DFT results

revTPSS predicts that intermetallic Al₃Ni₂ [P4/mmm, No. 123] has a density of states within about 0.2 eV of the Fermi level of 0.427 states/eV per atom. SevenNet-l3i5 (machine-learned potential) gives cadmium copper aluminum oxide (CdCuAl₄O₈) [F4̄3m, No. 216] a shear modulus (Hill average) of 56.21 GPa, a Young's modulus (Hill average) of 152.4 GPa, an elastic constant C11 of 218.1 GPa, an elastic constant C12 of 155.7 GPa and an elastic constant C44 of 83.27 GPa.